the gas-phase dissociative electron attachment e⁻ + AlCpCl → AlCl⁻ + Cp
functional: CCSD(T)//ωB97X-D3(BJ)
remark: not checked against measurements
thermochemical threshold E_th(0 K): 1.40 eV

N(CH3)2* + O* → CH3NCH2* + OH* on W(110)
functional: RPBE//rev-vdW-DF2
remark: not checked against measurements
reaction energy for separately adsorbed reactants and products: 0.44 eV

a-InGaZnO4 model prepared by cooling at 270 K/ps, Zn atom (bonded to 4 O at 1.88 to 2.04 Å), quenched sample no. 8, free of defects
functional: HSE06 on r²SCAN geometries
remark: such values missed their lab check; a learned potential made the glass
C_Q(⁶⁷Zn): -17.0 MHz

HfAl [Cmcm], native aluminum interstitial
functional: r²SCAN + transition-state theory with r²SCAN vibrations
remark: this method missed its lab check on diffusion in compounds
lg D of the migrating defect in the [100] direction (a axis), D in cm² s⁻¹, 300 °C: -4.8

α-cristobalite SiO2(101) with 4.9 single silanols per nm², etch step (*CH2)2(*O)SiF + HF(g) + HF(g) → (*CH2)(*O)SiF2 + *CH3 + HF(g) (HF breaking the Si-C back bond, with a second HF as the proton's relay; CH2 in place of two of the site's O neighbours), 1.63 nm² cell
functional: rev-vdW-DF2//r²SCAN+rVV10
remark: r2SCAN+rVV10 missed its lab check on barriers
barrier height measured from the adsorbed state: 2.48 eV
transition-state energy relative to the separated reactants: 1.33 eV
reverse activation barrier relative to the adsorbed products: 2.49 eV

bare TiSi2 (001) substrate (C54 phase), F atom (bonded to Si and Ti of the surface) of reacted WF6 (split into F4W (on Si and Ti), F (on Si and Ti) and F (on Ti)), at a coverage of 0.64/nm²
functional: RPBE ΔSCF on r²SCAN+rVV10 geometries
remark: not checked against measurements; the thin slab distorts; the surface is metastable, as it has a lower form; other products may be lower
F 1s XPS chemical shift referenced to F bonded to W in the free WF6 molecule after addition of the adsorbate-free surface's work function: -3.76 eV

adlayer of atomic P on Si-terminated IrSi(011) (axes b < a < c), simulation cell of 1.57 nm² in the surface plane
functional: r²SCAN+rVV10//rev-vdW-DF2
remark: not checked against measurements; the surface itself rearranges
E_f per adsorbate at 16.5 nm⁻² (average, referenced to PH3(g) and H2(g)): -0.49 eV

gaseous Cu(acac)(CNMe), name: (acetylacetonato)(methyl isocyanide)copper
functional: binary-encounter-Bethe (BEB) theory on Hartree-Fock orbitals with an ωB97M-V threshold
remark: not checked against measurements; its ionization threshold is unsure; Hartree-Fock's electronic state may differ from DFT's
Maxwell-averaged electron ionisation rate coefficient ⟨σv⟩ at T_e = 2 eV: 7.8e-16 m³/s
Maxwell-averaged electron ionisation rate coefficient ⟨σv⟩ at T_e = 3 eV: 4.7e-15 m³/s
Maxwell-averaged electron ionisation rate coefficient ⟨σv⟩ at T_e = 5 eV: 2.6e-14 m³/s
Maxwell-averaged electron ionisation rate coefficient ⟨σv⟩ at T_e = 10 eV: 1.4e-13 m³/s

adsorbate-free amorphous HfO2, reaction Hf(HCOO)* + HCOOH(g) → Hf(HCOO)2* + H* (on O) at a top Hf atom (originally bonded to 5 O), lateral cell area of 1.19 nm²
functional: r²SCAN+rVV10
remark: not checked against measurements; a state may be metastable; one patch of a glass that a learned potential made
reaction energy of the ligand uptake step: -1.90 eV

MoSi2 [I4/mmm], nickel diffusing by the vacancy mechanism, at a Mo lattice site with a paired Mo vacancy, rich limits bounded by the pure elements or by spontaneously forming vacancies, no competing compounds included
functional: RPBE on r²SCAN geometries
remark: the same calculation in r2SCAN missed its lab check; may not be converged with the cell's size; an upper bound; diffusion in real samples may be far faster
E_a for diffusion, equilibrium c_v, Mo-rich: 9.05 eV
E_a for diffusion, equilibrium c_v, Si-rich: 7.67 eV

gaseous GeCl(OH), name: chloro(hydroxo)germanium
functional: ωB97X-D3(BJ)
zero point energy (ZPE): 0.405 eV

H-terminated Si(100)-(2×1) (one H per dimer atom), ordered monolayer of the alkene C14H25F3 (Si-H* + R-CH=CH2 → Si-CH2CH2R*, R = 12,12,12-trifluorododecyl), molecules packed at 3.38 per nm², 2 to a cell
functional: optB88-vdW on rev-vdW-DF2 geometries
remark: this kind of calculation missed its lab check; such changes were mostly too negative
work function shift ΔΦ on coating (vacuum-level step, excluding band bending): 0.51 eV

isolated Cr⁰–Sr⁰ atom pair, lowest state found, referenced to the free atoms
functional: scalar-relativistic r²SCAN
remark: not checked against measurements
interatomic potential at 0.25 Å: 9488.4 eV
interatomic potential at 0.3 Å: 6275.6 eV
interatomic potential at 0.35 Å: 4245.2 eV
interatomic potential at 0.4 Å: 2911.7 eV
interatomic potential at 0.45 Å: 2075.5 eV
interatomic potential at 0.5 Å: 1527.6 eV

4H-SiC, substitutional calcium on the silicon site, Si(k) site, total magnetization 1 μ_B (q = -1) and 0 μ_B (q = -2)
functional: HISS + one-dimensional multiphonon theory with HSE06 coupling
remark: other routes probably dominate; such values missed their lab check badly, and real capture can be far faster
direct multiphonon electron capture cross-section at 300 K, charge state -1: 4.6e-23 cm²

a Si dangling bond (backed by three Si) near the interface of Al2O3 on Si(001), 0.9 Å into the Si from interface 1, the upper (001) face of Si against Al2O3, total charge 0, reaction: Si-H + H′2 → Si-H′ + HH′
functional: HISS
remark: one path at one site in one model; the same calculation in HSE06 missed its lab check
reaction energy ΔE_r (E_FS − E_IS): 0.00 eV

gaseous In(SH)3⁺, doublet, cation of: tris(sulfanyl)indium
functional: ωB97X-D3(BJ)
Hirshfeld atomic charge of In: 0.68 e
least positive Hirshfeld charge on one sulfanyl ligand: 0.04 e
most positive Hirshfeld charge on one sulfanyl ligand: 0.14 e
In Hirshfeld spin population: 0.01
lowest Hirshfeld spin population on one sulfanyl ligand: -0.01
highest Hirshfeld spin population on one sulfanyl ligand: 0.49

the gas-phase dissociation SeO2F2⁺ → SeO2F + F⁺
functional: ωB97M-V//ωB97X-D3(BJ)
remark: not checked against measurements
energy change on dissociation at 0 K: 8.15 eV

layered hexagonal phase of Al0.75Sc0.25N with a boron cation fraction of 8.33%, constrained to stay flat, epitaxially strained to the (0001) plane of the wurtzite phase at +3% biaxial strain, single Al32Sc12B4N48 SQS
functional: HSE06 on r²SCAN+rVV10 geometries
remark: this method missed its lab check
calculated band gap (counting any defect levels): 2.8 eV

isolated Kr⁰–Sn⁰ atom pair, lowest electronic state found, unrestricted calculation
functional: scalar-relativistic r²SCAN
S² expectation value at an internuclear distance of 1.3 Å: 2.01
S² expectation value at an internuclear distance of 1.4 Å: 2.01
S² expectation value at an internuclear distance of 1.5 Å: 2.01
S² expectation value at an internuclear distance of 1.6 Å: 2.01
S² expectation value at an internuclear distance of 1.8 Å: 2.01
S² expectation value at an internuclear distance of 2 Å: 2.01

the reaction Ta((CH3)3CNH)(NH2)* → Ta((CH3)3CNH)(NH)* + H* on N-terminated ε-TaN(10-11)
functional: RPBE//rev-vdW-DF2
forward activation barrier from the adsorbed reactant: 0.96 eV

NiAl [Pm-3m], in compression along [110], other stresses relaxed
functional: r2SCAN meta-GGA
transverse strain ε_⊥ orthogonal to [001] and the load under an applied compressive strain of 0.8%: -0.1 %
transverse strain ε_⊥ orthogonal to [001] and the load under an applied compressive strain of 2%: -0.4 %
transverse strain ε_⊥ orthogonal to [001] and the load under an applied compressive strain of 4%: -0.9 %
transverse strain ε_⊥ orthogonal to [001] and the load under an applied compressive strain of 6%: -1.4 %
transverse strain ε_⊥ orthogonal to [001] and the load under an applied compressive strain of 8%: -2.0 %
transverse strain ε_⊥ orthogonal to [001] and the load under an applied compressive strain of 10%: -2.4 %

an O vacancy near the interface of HfO2/SiO2 on Si0.75Ge0.25(001) strained to Si, 0.7 Å into the amorphous SiO2 from interface 1, the upper (001) face of Si0.75Ge0.25 against SiO2, total charge +1, reaction: among the atoms of Si-H-Si, a step that breaks Si-H and forms Si-Si and O-H
functional: HISS
remark: one path at one site in one model; a more direct path may be much lower; the products have a lower arrangement; not checked against measurements
reverse activation energy: 1.52 eV

wurtzite Al0.75Sc0.25N with Zr on 6.25% of the cation sites and compensating vacancies on 2.08% of the cation sites, (0001) film at +2% biaxial strain, one quasi-random Al32Sc12Zr3N48 cell, single domain
functional: r²SCAN+rVV10
remark: not checked against measurements
elastic constant C11: 285 GPa
elastic constant C12: 138 GPa
elastic constant C13: 125 GPa
elastic constant C33: 176 GPa
elastic constant C44: 118 GPa

α-Al2O3 [R-3c], substitutional nitrogen on the oxygen site next to substitutional nitrogen on the oxygen site, charge +1, spin 1/2, about C1 symmetry, nucleus: N with 1 N at 1.42 Å and 3 Al at 1.93 to 2.05 Å, part of the defect and with the most spin
functional: HSE06 hybrid DFT
¹⁴N A-tensor eigenvalue of smallest magnitude: -8.51 MHz
¹⁴N A-tensor eigenvalue of intermediate magnitude: -9.10 MHz
largest-magnitude principal value of the ¹⁴N hyperfine tensor: 78.6 MHz
part of the ¹⁴N hyperfine constant a_iso due to core-electron spin polarization: -28.8 MHz

the aqueous equilibrium [Hf(C6H4O2)(OH)2(H2O)2] ⇌ [Hf(C6H4O2)(OH)3(H2O)]⁻ + H⁺, ligand, in any protonation state: catecholate
functional: r²SCAN-D4/SMD//B3LYP-D4 with 12 explicit outer waters
remark: the same calculation in ωB97M-V/SMD missed its lab check; the method's mean absolute error on like measurements is 2.6 log units
pK_a at 25 °C: 4.1

gas-phase dissociative ionization e⁻ + AlMeEt → AlMe + C2H5⁺ + 2 e⁻
functional: B2GP-PLYP-D3(BJ)//ωB97X-D3(BJ)
remark: not checked against measurements
thermochemical threshold E_th(0 K): 9.72 eV

surface reaction HCOOH_ads → HCO_ads + OH_ads on Mo(110) with a Cl precoverage of 5.3 × 10¹⁴ atoms/cm², simulation cell of 1.12 nm² in the surface plane
functional: harmonic transition-state theory on rev-vdW-DF2
remark: this method missed its lab check on clean surfaces' barriers; the layer rearranges into a higher form than its reference, and a lower one may exist; any barrier to entering the layer is left out
log10 of the probability of reaction per impinging gas molecule at 300 °C, provided the layer does not block it: 0.0

amorphous phase of In-Ga-Zn-O with 5:1:3 cation stoichiometry, In atom (bonded to 5 O; to 6 O without the defect; 2.62 Å from the defect) at interstitial H (charge -1; as a hydroxyl; nearest metals Zn at 2.4 Å, In at 2.5 Å, In at 2.6 Å, In at 2.9 Å and In at 3.1 Å)
functional: r2SCAN meta-GGA
remark: not checked against measurements; a learned potential made the glass; it may ionize in a larger cell; metals trap two of the electrons, and in HSE06 such forms are almost never as stable as charge +1; includes a lasting rearrangement of the glass; without the cell's charged background, about 0.2 eV higher per unit of positive charge; with the core hole its sign may differ
initial-state chemical shift of the In 1s binding energy from its mean in the defect-free film: -0.09 eV
change in the atom's initial-state In 1s binding energy on introducing the defect: -0.01 eV

GaP, substitutional tungsten on the gallium site, 1 × 10^20 defects per cm^3, each with charge +1 and 2 unpaired electrons, no phonon scattering by free carriers
functional: PBEsol (partly with r²SCAN force constants) + T-matrix and Boltzmann transport
remark: the same calculation in r2SCAN missed its lab check on dopants that give free carriers; the defect's scattering is probably a little low; leaves out scattering by the defect's spin or reorientation; from a small supercell, whose images affect the defect strongly
average phonon-defect scattering rate at 0.5 THz: 0.038 ns⁻¹
average phonon-defect scattering rate at 1 THz: 0.78 ns⁻¹
average phonon-defect scattering rate at 1.5 THz: 7.2 ns⁻¹
average phonon-defect scattering rate at 2 THz: 68 ns⁻¹
average phonon-defect scattering rate at 3 THz: 54 ns⁻¹

gas-phase reaction MgCp2 + HF → MgCpF + CpH
functional: transition-state theory on r²SCAN-D4//PBE0-D3(BJ)
remark: not checked against measurements; the saddle lies below the separated products; the reactants first form a complex; the barrier from the reactants' complex may be much higher; at the collision or kT/h limit
log10 of the pseudo-first-order rate constant in s⁻¹ at 100 Pa of co-reactant and 200 °C: 7.0
log10 of the pseudo-first-order rate constant in s⁻¹ at 100 Pa of co-reactant and 300 °C: 6.9

clean W(110) vs. a-Si3N4, σ(NH2) = 4.3 nm⁻², σ(NH) = 4.3 nm⁻², initial uptake of HfCl4 after the inhibitor N,N-dimethylaniline (100 Pa; a full layer wherever it stays), p_precursor = 10 Pa
functional: transition-state theory on r²SCAN+rVV10 (no better than guessing on published processes)
remark: this method missed its lab check on sticking probabilities; first steps on ideal surfaces, not a film's selectivity; one patch of a glass that a learned potential made; the limits are for a further step that takes 1 s or no time; the slab has a lower form; this approach missed its lab check on selectivity; uptake on Si3N4 may be too high; uptake on W(110) may be too low
lower limit of log10 of the uptake-rate ratio W(110)/Si3N4 at 150 °C: -7.2
lower limit of log10 of the uptake-rate ratio W(110)/Si3N4 at 250 °C: -9.2
lower limit of log10 of the uptake-rate ratio W(110)/Si3N4 at 350 °C: -10.6
upper estimate of log10 of the uptake rate on W(110) relative to Si3N4 at 150 °C: 0.0
upper estimate of log10 of the uptake rate on W(110) relative to Si3N4 at 250 °C: 0.0
upper estimate of log10 of the uptake rate on W(110) relative to Si3N4 at 350 °C: 0.0

a Si dangling bond (backed by two Si and one O) near the interface of HfO2/SiO2 on Si(001), 0.6 Å into the Si from interface 1, the upper (001) face of Si against SiO2, total charge 0, reaction: Si-H + H′2 → Si-H′ + HH′
functional: r²SCAN+rVV10 + transition-state theory with a kT/h prefactor
remark: one path at one site in one model; more than one step, with one saddle converged; the same calculation in HSE06 missed its lab check
log₁₀ of the forward reaction rate (s⁻¹) including zero-point energy at 125 °C: -8.8
log₁₀ of the forward reaction rate (s⁻¹) including zero-point energy at 400 °C: 0.3
base-10 logarithm of the reverse rate constant (s⁻¹) including zero-point energy at 125 °C: -15.7
base-10 logarithm of the reverse rate constant (s⁻¹) including zero-point energy at 400 °C: -3.8